Compound  Case  Functional  Remark  Result
bare W(110)  reaction MoO2(acac)2 → C10H13MoO6* + H* (by C-H scission; MoO2(acac)2 = bis(acetylacetonato)dioxomolybdenum) at a full inhibitor layer of (dimethylamino)trimethylsilane (bound by SiMe3(NMe2) → SiC5H14N* + ½ H2; 2.0 per nm²), 1.48 nm² cell, gas at 10 Pa  transition-state theory on rev-vdW-DF2//r2SCAN+rVV10  not checked against measurements; with estimated vibrations  log k (base 10, k in s⁻¹) for the surface reaction from the adsorbed state at 250 °C -10.5
clean (100)-oriented TiN surface  reaction Mo(CO)6 → Mo(CO)5* + CO* at a full inhibitor layer of hexafluoroacetylacetone (enol) (bound by Hhfac → C5HO2F6* + ½ H2; 2.8 per nm²), cell footprint 1.78 nm², gas pressure set to 10 Pa  transition-state theory on r2SCAN+rVV10  not checked against measurements; from a constrained structure, not a true saddle; its electronic state is in doubt; with estimated vibrations  log10 of the frequency factor for reaction of the adsorbed molecule in s⁻¹ at 250 °C 10.6; log k (base 10, k in s⁻¹) for the surface reaction from the adsorbed state at 250 °C -34.4